{"compound": "amorphous Ge85Si10La5 oxide", "method": "r2SCAN+rVV10", "remark": "a learned potential made the glass; this method failed its lab check; its conductivities tend to be low", "Allen-Feldman thermal conductivity (100 K) [W/(m K)]": 0.380, "Allen-Feldman thermal conductivity (150 K) [W/(m K)]": 0.478, "Allen-Feldman thermal conductivity (200 K) [W/(m K)]": 0.536, "Allen-Feldman thermal conductivity (250 K) [W/(m K)]": 0.576, "Allen-Feldman thermal conductivity (400 K) [W/(m K)]": 0.641, "Allen-Feldman thermal conductivity (500 K) [W/(m K)]": 0.663}